DFT results

1. MgGa2Te4 (Ama2): revTPSS heat of formation -0.44 eV atom⁻¹
2. trigonal Mo2Se (P-3m1): HSE06 hybrid DFT (remark: doubtful: it includes the strain energy of another functional's geometry) heat of formation 0.28 eV atom⁻¹
3. cubic PtCuGaCd (F-43m): vdW-DF2 (remark: doubtful: it includes the strain energy of another functional's geometry) heat of formation 0.03 eV atom⁻¹
4. rhombohedral magnesium gallium selenide (R3m): r2SCAN meta-GGA heat of formation -0.79 eV atom⁻¹
5. tetragonal RuRh8 (I4/mmm): DFT (PBEsol) heat of formation 0.00 eV atom⁻¹
6. cubic CrNi3S4 (P-43m): r2SCAN meta-GGA heat of formation -0.58 eV atom⁻¹
7. orthorhombic KHf3O2 (Immm): r2SCAN meta-GGA heat of formation -1.28 eV atom⁻¹
8. cubic Hg7In (Fm-3m): PET-OMat-S (machine-learned potential) heat of formation -0.01 eV atom⁻¹
9. V3CuN (Pm-3m): RPA@PBEsol (remark: doubtful: it includes the strain energy of another functional's geometry) heat of formation -0.46 eV atom⁻¹
10. trigonal LaGeNbO6 (P-31c): WC (remark: doubtful: it includes the strain energy of another functional's geometry) heat of formation -2.67 eV atom⁻¹
11. tetragonal HfTaGe (P4/nmm): PET-OMat-S (machine-learned potential) heat of formation -0.55 eV atom⁻¹
12. Hf2ZnC (Cmcm): DFT (PBEsol) heat of formation -0.67 eV atom⁻¹
13. monoclinic Mo2Cr3C2 (C2/m): r2SCAN meta-GGA heat of formation 0.02 eV atom⁻¹
14. trigonal Sn3Mo2SSe9 (P3m1): rev-vdW-DF2 heat of formation -0.31 eV atom⁻¹
15. orthorhombic Hf3AlP (Cmcm): DFT-LDA (remark: doubtful: it includes the strain energy of another functional's geometry) heat of formation -0.65 eV atom⁻¹
16. cubic Sc3FeN (Pm-3m): DFT (PBEsol) heat of formation -0.71 eV atom⁻¹